First-principles data

Q: What does r²SCAN give for La2Cu2In (P4/mbm)?
A: The E_f is -0.37 eV/atom.

Task: estimate the r²SCAN+U result for Th2Ti2O7 (Fd-3m).
Answer: volumetric mass density 7.70 g/cc and decomposition energy (negative if stable) 134 meV/atom

Task: estimate the HSE result for ZnBeSiTe4 (I-4).
Answer: E_f -0.34 eV/atom

Task: estimate the r²SCAN result for Sb3Te (R-3m).
Answer: magnetic moment per atom 0.00 μB per atom

Q: What does r²SCAN give for the (0 1 0) facet of TmYO2(O2) (Cm)?
A: The surface energy per unit area is 1.54 J m-2.

Q: What does GGA-PBEsol give for fluorite-type CuAl2?
A: The phonon-limited electrical resistivity at 300 K in the lowest-resistivity direction is 3.90 micro-ohm cm, the maximum-to-minimum directional resistivity ratio is 1.00, the Ziman resistivity ρ_e-ph at T = 77 K is 0.36 micro-ohm cm, the phonon-limited temperature coefficient of resistivity α (300 K) is 0.402 % per K, the Drude transport lifetime τ_tr at T = 300 K is 19.2 fs and the PBEsol plasma energy is 8.07 eV.

Q: What does r²SCAN give for Ag2BiZn2AlTe2O12 (I41/acd)?
A: The magnetic moment per atom is 0.00 μB per atom.

Q: What does r²SCAN+U give for Ba6Sr4Mg2Ga2OsTa2W3O30 (P3m1)?
A: The volumetric mass density is 7.41 g/cc and the decomposition energy (negative if stable) is 84 meV/atom.

Task: estimate the HSE result for Sn3TeSe2 (P21/c).
Answer: calculated band-gap energy 0.94 eV

Q: What does r²SCAN0 give for Ba2Mg(BO3)2 (R-3m)?
A: The calculated E_g^dir is 7.93 eV, the volumetric mass density is 5.12 g/cc and the decomposition energy (negative if stable) is -32 meV/atom.

Task: estimate the r²SCAN+rVV10 result for AgSn2Sb3 (Cc).
Answer: E_f 0.06 eV/atom

Q: What does r²SCAN give for ScAl7N8(0 2 3) (Cm)?
A: The surface energy per unit area is 2.19 J m-2.

Q: What does r²SCAN+rVV10 give for ZnBe2Se3 (I-4m2)?
A: The E_f is -0.88 eV/atom.

Task: estimate the r²SCAN result for Li2In3Sn3 (I-4m2).
Answer: V/N 27.8 Å³ per atom

Task: estimate the r²SCAN result for TlAuGeTe3 (Cmcm).
Answer: volumetric mass density 8.36 g/cc, decomposition energy (negative if stable) 104 meV/atom, energy of cohesion 2.77 eV/atom and density of states at the Fermi level 0.46 per eV per atom

Q: What does r²SCAN give for chalcopyrite CdSiAs2 (I-42d)?
A: The elastic shear modulus is 35 GPa and the elastic modulus is 89 GPa.